Calculated properties

Calculations on SnSrTeO6 (P312) with DFT-r2SCAN yield a mean electron mass of 0.45 electron masses.

With r²SCAN+rVV10, we obtain for Ag2CuBr3 (P3m1) a mean electron mass of 0.22 electron masses.

With DFT-r2SCAN, we obtain for Ba3Er2O5F2 (I4/mmm) a mean electron mass of 0.55 electron masses.

With DFT-r2SCAN, we obtain for CaAl4O7 (C2/c) a mean electron mass of 0.44 electron masses.

Calculations on ZnLi2Cl4 (Fd-3m) with DFT-r2SCAN yield a mean electron mass of 0.44 electron masses.

With DFT-r2SCAN, we obtain for Cs3NaHg2F8 (P-3m1) a mean electron mass of 0.76 electron masses.

With r²SCAN+rVV10, we obtain for C19H14NOPS (P-1) a mean electron mass of 21.00 electron masses.

With DFT-r2SCAN, we obtain for Rb6O5PCl (F-43m) a mean electron mass of 0.48 electron masses.

With r²SCAN+U, we obtain for SrMn3O13P3 (P21/m) a mean electron mass of 1.70 electron masses.

With r²SCAN+rVV10, we obtain for Na6CdBr2Cl6 (Fm-3m) a mean electron mass of 0.50 electron masses.

Calculations on NpBaS3 (Pnma) with r²SCAN+rVV10 yield a mean electron mass of 2.10 electron masses.

With DFT-r2SCAN, we obtain for CsBaRhF6 (F-43m) a mean electron mass of 2.70 electron masses.

Calculations on VAgCs2Br6 (Fm-3m) with r²SCAN+U+rVV10 yield a mean electron mass of 45.00 electron masses.

With r²SCAN+U, we obtain for Co3B7O13I (R3c) a mean electron mass of 29.00 electron masses.

Calculations on SnNiO3 (R-3) with r²SCAN+U yield a mean electron mass of 0.29 electron masses.

Calculations on RhSr2K3O6 (C2/m) with DFT-r2SCAN yield a mean electron mass of 9.30 electron masses.